gaseous RuS3, name: ruthenium trisulfide; r2SCAN-D4//ωB97X-D3(BJ) (remark: not checked against measurements; the double hybrid and the other functionals disagree); adiabatic ionization energy (AIE) including structural rearrangement of the cation 8.55 eV; adiabatic electron affinity (AEA) 3.06 eV; E(neutral) − E(anion) at the anion's equilibrium geometry 3.00 eV
gaseous Se(CF3)2, name: bis(trifluoromethyl)selenium; B2GP-PLYP-D3(BJ)//ωB97X-D3(BJ) (remark: not checked against measurements); adiabatic IE 10.11 eV; adiabatic electron affinity (AEA) 0.83 eV; E(neutral) − E(anion) at the anion's equilibrium geometry 2.74 eV
gaseous FeCpMe(CO), name: carbonyl(cyclopentadienyl)(methyl)iron; r2SCAN-D4//ωB97X-D3(BJ) (remark: not checked against measurements; a ground state's spin is unsure); adiabatic IE 7.24 eV
gaseous Ir(thf), name: (tetrahydrofuran)iridium; ωB97M-V//ωB97X-D3(BJ) (remark: not checked against measurements; a ground state's spin is unsure); adiabatic ionization energy (AIE) including structural rearrangement of the cation 5.32 eV
gaseous SeEt2, name: diethylselenium; r2SCAN-D4//ωB97X-D3(BJ) (remark: not checked against measurements); adiabatic IE 7.87 eV
gaseous Ge(GeH3)Cl3, name: trichloro(germyl)germane; r2SCAN-D4//ωB97X-D3(BJ) (remark: not checked against measurements); adiabatic IE 9.62 eV; EA (vertical) 0.42 eV; adiabatic electron affinity (AEA) 1.61 eV; E(neutral) − E(anion) at the anion's equilibrium geometry 3.26 eV
gaseous NiCl2(SMe2), name: dichloro(dimethyl sulfide)nickel; r2SCAN-D4//ωB97X-D3(BJ) (remark: not checked against measurements; a ground state's spin is unsure); adiabatic IE 8.59 eV
gaseous Se, name: selenium atom; ωB97M-V//ωB97X-D3(BJ) (remark: not checked against measurements); adiabatic IE 9.71 eV